First-principles data

Crystal, Symmetry, System, Method, Remark, Result
pristine (-111) facet of m-HfO2, -, "C atom (bonded to O and Co, and to O of the surface) of intact adsorbed CoCp(CO)2, coverage = 0.76/nm2", PBEsol ΔSCF on r2SCAN+rVV10 geometries, "not checked against measurements; less sure, as electrons probably drifted into a level that the hole pulls down", core-level C 1s binding-energy shift (relative to C bonded to O and Co in gaseous CoCp(CO)2) -0.69 eV
SiO2 on (11-20) 4H-SiC, -, C atom (bonded to 1 C at 1.51 Å and 3 Si at 1.96 to 1.99 Å; 1.6 Å from the defect's centre; 5.5 Å into the 4H-SiC from the interface) at a Si vacancy (charge +2; 6.8 Å into the 4H-SiC from the interface) in a stack, PBEsol ΔSCF on HSE06 geometries, atoms' shifts narrowly missed their lab check; one small model of the interface; atoms move off their sites, core-level C 1s binding-energy shift (relative to the same atom without the defect) 1.65 eV; initial-state part of the C 1s shift (relative to the same atom without the defect) 1.89 eV; final-state (screening) part of the C 1s shift (relative to the same atom without the defect) -0.24 eV
"silanol-terminated SiO2 (α-cristobalite, (101) face) with 4.9 single ≡Si–OH sites per nm²", -, "C atom (in C6H17HfN2; bonded to 3 H and N; 3.2 Å above the adsorbate-free surface's top heavy atom) of the adsorbed product of the step O-Hf(NEtMe)3* + H2 → O-HfH(NEtMe)2* + HNEtMe (earlier: Hf(NEtMe)4 binds at O-H and loses NEtMe as HNEtMe), coverage = 0.61/nm2", HSE06 ΔSCF on r2SCAN+rVV10 geometries, not checked against measurements; the product may have lower forms, "core-level C 1s binding-energy shift (relative to C bonded to 3 H and N in gaseous Hf(NEtMe)4, a mean over 4 such atoms) 0.39 eV"
monoclinic ZrO2, P21/c, "C on O's site next to Sr on Zr's site, charge -2, on the O site with 4 Zr at 2.15 to 2.27 Å, atom: C with 1 O at 1.55 Å, 3 Zr at 2.09 to 2.33 Å and 1 Sr at 2.54 Å, part of the defect", HSE06 ΔSCF on r2SCAN geometries, such values missed their lab check, core-level C 1s binding-energy shift (relative to interstitial C at charge +4) -10.33 eV
clean (0001) surface of β-Si3N4, -, "C atom (in C6H17N2Si; bonded to 3 H and N; C-N 1.50 Å; one of 3 alike) of reacted SiMe2(NMe2)2 (split into C6H17N2Si (on N and Si) and H (on N)), coverage = 0.67/nm2", PBEsol ΔSCF on r2SCAN+rVV10 geometries, "not checked against measurements; the surface is metastable, as it has a lower form; other products may be lower", core-level C 1s binding-energy shift (relative to C bonded to 3 H and N in gaseous SiMe2(NMe2)2) 0.60 eV
bare RuAl(110), -, "C atom (bonded to 2 H, C and Ru, and to Ru of the surface) of intact adsorbed (2,4-dimethylpentadienyl)(ethylcyclopentadienyl)ruthenium, coverage 1.00 per nm²", PBEsol ΔSCF on r2SCAN+rVV10 geometries, "not checked against measurements; partly dissociated, with a bond stretched by over 18%", "core-level C 1s binding-energy shift (relative to C bonded to 2 H, C and Ru in gaseous Ru(EtCp)(dmpd), after adding the adsorbate-free surface's work function) -0.01 eV"
(0001)-oriented α-Al2O3 with its surface hydroxylated to 15.3 bridging OH per nm², -, "C atom (in C10H24N3W; bonded to 3 H and N; one of 2 alike) of the adsorbed product of the step O-H* + W(NtBu)2(NMe2)2 → O-W(NtBu)2(NMe2)* + HNMe2, coverage = 0.73/nm2", r2SCAN ΔSCF on r2SCAN+rVV10 geometries, not checked against measurements; the product may have lower forms, core-level C 1s binding-energy shift (relative to C bonded to 3 H and N in gaseous W(NtBu)2(NMe2)2) -1.40 eV; initial-state part of the C 1s shift (relative to C bonded to 3 H and N in gaseous W(NtBu)2(NMe2)2) -0.61 eV; final-state (screening) part of the C 1s shift (relative to C bonded to 3 H and N in gaseous W(NtBu)2(NMe2)2) -0.79 eV
"Ge(100)(2×1) with 0.5 ML OH and 0.5 ML H paired on each dimer, with OH confined to one side of the row", -, "C atom (in C2H5Zn; bonded to 2 H, C and Zn) of reacted ZnEt2 (split into C2H6OZn (with OH from the slab, on O) and C2H5 (on Ge)), coverage = 0.78/nm2", PBEsol ΔSCF on r2SCAN+rVV10 geometries, not checked against measurements; other products may be lower, "core-level C 1s binding-energy shift (relative to C bonded to 2 H, C and Zn in gaseous ZnEt2) -1.12 eV"